Computed values

With HSE06 hybrid DFT, we obtain for Ru3Pt2PdNi6 [Pmm2] a computed band gap E_g of 0.00 eV.
Calculations on gamma-N with vdW-DF yield a ΔE (vs. P63/mmc phase) of -8.86 meV atom⁻¹.
Calculations on La4In5Te13 [Pbam] with GGA-PBEsol yield a computed band gap E_g of 0.00 eV.
With revTPSS, we obtain for HfSnPt2S8 [P2/m] (remark: doubtful: it includes the strain energy of another functional's geometry) a formation enthalpy of -0.63 eV atom⁻¹.
Calculations on HfGe2 [Cmcm] (+3% uniaxial strain along [100], other dimensions held) with GGA-PBEsol yield an electronic DOS in a window of about ±0.2 eV centered on the Fermi energy of 0.279 states/eV per atom, a strain energy of 9.368 meV atom⁻¹ and an applied uniaxial stress (σ > 0 for tension) of 5.846 GPa.
With MACE-MPA-0+D3(BJ) (machine-learned potential), we obtain for Al5P3As2 [C2] a Hill shear modulus of 40.92 GPa, a Hill-averaged Young's modulus of 107.8 GPa, a Poisson's ratio (Hill) of 0.317, an empirical-model Hv of 6.179 GPa, a longitudinal sound velocity v_l (polycrystalline) of 7.171 km/s and a polycrystalline transverse sound velocity of 3.711 km/s.
Calculations on CsO2Cl [Cmcm] (-1.5% biaxial strain in the (100) plane) with GGA-PBEsol yield a CBM effective mass of 0.79 m_0.
Calculations on HfPt4Se7Te3 [P3m1] with DFT-LDA yield a computed band gap E_g of 0.00 eV.